CuPdCa(0 3 1) [Imma, no. 74]
functional: r2SCAN
E_surf: 1.13 J m⁻²

Nd5GaBi3 [P63/mcm], (10-10) surface
functional: RPBE
RPBE-calculated oxygen adsorption energy ΔE_O*: -2.20 eV
ΔE_ads(CO) at the RPBE level: -0.89 eV
RPBE-calculated ΔE_ads(O) − ΔE_ads(CO): -1.31 eV

BiAgO2 [P21/m, no. 11]
functional: r2SCAN
energy separation between the highest and second-highest valence bands at the VBM k-point: 0.61 eV

CsKCl2O8(10-17) [R-3m, no. 166]
functional: r2SCAN
E_surf: 0.16 J m⁻²

HgAs2 [P-3m1, no. 164]
functional: HSE06
calculated minimum direct band gap: 1.31 eV

Sr2RhO4 [I4/mmm]
functional: r2SCAN
G-modulus: 70 GPa
Young modulus: 180 GPa

UK2F6(10-11) [P-62m, no. 189]
functional: the study of adsorption in HSE06+D4 (starting from r²SCAN+rVV10's structures)
CO adsorption energy (HSE06+D4): -0.24 eV

Sn3MgCu2S8 [R-3m, no. 166]
functional: r²SCAN+rVV10
calculated minimum direct band gap: 0.85 eV
calculated band gap with SOC: 0.80 eV
experiment: Sn3MgCu2S8 (cubic, Fd-3m): band gap 1.65 eV (powder)